Formula; System; Method; Remark; Result
TiCpCl3 adsorbed on Si/Ti-terminated C54-TiSi2(131) (axes a < b < c); -; rev-vdW-DF2; some starts fell apart, so it may be short-lived; "ΔZPVE on adsorption 0.01 eV; q_Bader(ads) -0.77 e; adsorption-induced work function change at a coverage of one adsorbate per 1.11 nm² -0.11 eV; ω_max of the adsorbate (harmonic) 3164 1/cm"
TaCp(CO)4 adsorbed on N-terminated ε-TaN(10-11); -; rev-vdW-DF2; -; "ΔZPVE on adsorption -0.11 eV; q_Bader(ads) -2.07 e; adsorption-induced work function change at a coverage of one adsorbate per 1.96 nm² 0.25 eV; ω_max of the adsorbate (harmonic) 3130 1/cm"
CH3CHCHC(CH3)O adsorbed on Al/Ru-terminated RuAl(110); -; rev-vdW-DF2; -; "ΔZPVE on adsorption 0.02 eV; q_Bader(ads) -0.92 e; adsorption-induced work function change at a coverage of one adsorbate per 1.01 nm² -0.64 eV; ω_max of the adsorbate (harmonic) 3030 1/cm"
Al(iPr-amd)I2 adsorbed on Al/Cu-terminated η2-CuAl(001) (axes b < c < a); iPr-amd: N,N'-diisopropylacetamidinate; rev-vdW-DF2; some starts fell apart, so it may be short-lived; "ΔZPVE on adsorption 0.02 eV; q_Bader(ads) -0.55 e; adsorption-induced work function change at a coverage of one adsorbate per 1.48 nm² -0.67 eV; ω_max of the adsorbate (harmonic) 3099 1/cm"
AlCl adsorbed on Al/Cu-terminated θ-CuAl₂(101); -; rev-vdW-DF2; -; "ΔZPVE on adsorption 0.04 eV; q_Bader(ads) 0.19 e; adsorption-induced work function change at a coverage of one adsorbate per 1.41 nm² 0.40 eV; ω_max of the adsorbate (harmonic) 482 1/cm"
CH₃CH₂NHCH₃ adsorbed on CoSi₂(110) exposing both Co and Si atoms; -; rev-vdW-DF2; -; "ΔZPVE on adsorption 0.08 eV; q_Bader(ads) 0.10 e; adsorption-induced work function change at a coverage of one adsorbate per 1.21 nm² -0.90 eV; ω_max of the adsorbate (harmonic) 3303 1/cm"
Ir(100) with adsorbed cyclo-CH(CH₂CH₃)CH₂CH₂CH₂CH₂; -; rev-vdW-DF2; -; "ΔZPVE on adsorption -0.12 eV; q_Bader(ads) 0.12 e; adsorption-induced work function change at a coverage of one adsorbate per 1.19 nm² -0.88 eV; ω_max of the adsorbate (harmonic) 3021 1/cm"
ZrCl₃ adsorbed on Al-terminated D023-ZrAl₃(110); -; rev-vdW-DF2; -; "ΔZPVE on adsorption 0.02 eV; q_Bader(ads) -0.87 e; adsorption-induced work function change at a coverage of one adsorbate per 1.47 nm² 0.15 eV; ω_max of the adsorbate (harmonic) 316 1/cm"
SiF4 adsorbed on Pt(111); -; rev-vdW-DF2; -; "ΔZPVE on adsorption 0.02 eV; q_Bader(ads) -0.04 e; adsorption-induced work function change at a coverage of one adsorbate per 1.29 nm² -0.06 eV; ω_max of the adsorbate (harmonic) 983 1/cm"
Al(C₂H₅)F₂/Ni₂Al₃(101̄1) (Al-terminated); -; rev-vdW-DF2; -; "ΔZPVE on adsorption 0.01 eV; adsorption-induced work function change at a coverage of one adsorbate per 1.21 nm² 0.17 eV; ω_max of the adsorbate (harmonic) 2983 1/cm"
Al(C₂H₅)Cl₂/NiAl(100) (Al-terminated); -; rev-vdW-DF2; -; "ΔZPVE on adsorption 0.01 eV; q_Bader(ads) -1.29 e; adsorption-induced work function change at a coverage of one adsorbate per 1.0 nm² 0.03 eV; ω_max of the adsorbate (harmonic) 2984 1/cm"
SiCl3N(C(CH3)(NCH(CH3)2))(CH(CH3)2) adsorbed on Ni/Si-terminated NiSi(010) (axes b < a < c); -; rev-vdW-DF2; a lower, chelated state may have been missed; "ΔZPVE on adsorption -0.04 eV; q_Bader(ads) -1.28 e; adsorption-induced work function change at a coverage of one adsorbate per 1.73 nm² -0.31 eV; ω_max of the adsorbate (harmonic) 3057 1/cm"
MeCpH adsorbed on Si-terminated HfSi(210) (axes b < c < a); MeCpH: 1-methylcyclopentadiene; rev-vdW-DF2; -; "ΔZPVE on adsorption 0.01 eV; q_Bader(ads) -1.08 e; adsorption-induced work function change at a coverage of one adsorbate per 1.07 nm² -0.63 eV; ω_max of the adsorbate (harmonic) 3076 1/cm"